Calculations on a Hf dopant on a Zr site in tetragonal zirconium oxide with r²SCAN with HSE06 band edges (remark: spin-orbit coupling matters here, and is left out; less sure for a partly filled d or f shell; the carriers may be the host's own; a charge may not be stable; the host's gap may be too narrow) yield a transition level (+2/0) above E_v of 1.25 eV and a transition level (+2/0) below E_c of 4.46 eV.
With rev-vdW-DF2, we obtain for C on B's site in free-standing monolayer h-BN (remark: such values missed their lab check) a donor level (+1/0) above E_v of 2.24 eV and a charge-state transition energy E(+1/0) on the absolute vacuum scale of -3.73 eV.
With hybrid DFT (HSE06), we obtain for a Ti dopant on a La site in hexagonal lanthanum(III) oxide (in its lowest form at each charge) (remark: not checked against measurements) a double donor level (+2/+1) above E_v of 0.57 eV, a pressure coefficient of the (+2/+1) charge transition level with respect to the valence band edge of -14 meV/GPa and a linear pressure coefficient of E_CBM − ε(+2/+1) of 19 meV/GPa.
Calculations on P on Se's site beside a vacancy of Se in the same plane in free-standing monolayer 2H-WSe2 with dielectric-dependent range-separated hybrid r²SCAN (remark: depends on the cell's size; a charge is only barely stable; such values missed their lab check) yield a donor level (+1/0) above E_v of 0.04 eV, a donor level (+1/0) below E_c of 2.54 eV and a charge-state transition energy E(+1/0) on the absolute vacuum scale of -5.73 eV.
With DD-PBE0 on r²SCAN geometries, we obtain for an interstitial Al atom in densified a-SiO2 (mean over cells' lowest sites) (remark: not checked against measurements; the glass is a bond-switching model) a transition level (+3/+1) above E_v of 4.36 eV and a donor level (+1/0) above E_v of 6.88 eV.
With DD-RSH-CAM, we obtain for a Pd dopant on an Al site in sapphire (aluminium oxide) (remark: less sure for a partly filled d or f shell; the host's gap may be too wide) a donor level (+1/0) above E_v of 3.76 eV, a donor level (+1/0) below E_c of 6.22 eV, an acceptor level (0/-1) above E_v of 4.31 eV, an acceptor level (0/-1) below E_c of 5.67 eV, a double acceptor level (-1/-2) above E_v of 7.02 eV and a double acceptor level (-1/-2) below E_c of 2.96 eV.
With HSEsol, we obtain for an In vacancy in CuAu-I ordered In0.5Ga0.5As (an ordered alloy, in its lowest form at each charge) (remark: not checked against measurements) a double acceptor level (-1/-2) above E_v of 0.44 eV, a pressure coefficient of the (-1/-2) charge transition level with respect to the valence band edge of 3 meV/GPa and a linear pressure coefficient of E_CBM − ε(-1/-2) of 93 meV/GPa.
With hybrid DFT (HSE06), we obtain for a F dopant on an O site adjacent to a N dopant on an O site in monoclinic hafnium dioxide (in its lowest form at each charge) (remark: the pair may not be bound; its two charges lie on unlike sites or axes; not checked against measurements) a transition level (+3/0) above E_v of 1.50 eV, a pressure coefficient of the (+3/0) charge transition level with respect to the valence band edge of -5 meV/GPa and a linear pressure coefficient of E_CBM − ε(+3/0) of 6 meV/GPa.